First-principles data

V4ZnC2As [P-6m2, hexagonal] was studied in RPA@r2SCAN, where its enthalpy of formation equals -0.47 eV atom⁻¹.
Cu7Cd [Fm-3m, cubic] was studied in DFT-r2SCAN, where its enthalpy of formation equals 0.07 eV atom⁻¹.
Within DFT-PBEsol, PbHg2STe2 [Imm2, orthorhombic] is found to have an enthalpy of formation of -0.13 eV atom⁻¹.
Experimentally, AuSn4 (phase not stated) has a formation enthalpy of -9.25 kcal/mol, or -0.0802 eV/atom (298.15 K). AuSn4 [I41/a] was studied in TM, where its enthalpy of formation equals -0.12 eV atom⁻¹.
Ta4Rh4As3P [Pm, monoclinic] was studied in DFT-PBEsol, where its enthalpy of formation equals -0.62 eV atom⁻¹.
Within PET-OMat-S (machine-learned potential), BaGe6 [Cmcm] is found to have an enthalpy of formation of -0.15 eV atom⁻¹.
Within DFT-PBEsol, Zn3In3Si2TaO14 [P321, trigonal] is found to have an enthalpy of formation of -2.00 eV atom⁻¹.
Hg3Cd2S5 [R3m] was studied in DFT-HSE06, where its enthalpy of formation equals -0.43 eV atom⁻¹.
Within rev-vdW-DF2, Mg3CdSn2O6 [P4mm, tetragonal] is found to have an enthalpy of formation of -1.79 eV atom⁻¹.
Within DFT-r2SCAN, Sc3Ag2In [P4/mmm, tetragonal] is found to have an enthalpy of formation of -0.38 eV atom⁻¹.
In5NAs4 [I4/mmm, tetragonal] was studied in DFT-PBEsol, where its enthalpy of formation equals 0.11 eV atom⁻¹.
Within r2SCAN+D3(BJ), C23H11F5Te2S2 [P-1, triclinic] is found to have an enthalpy of formation of -0.17 eV atom⁻¹.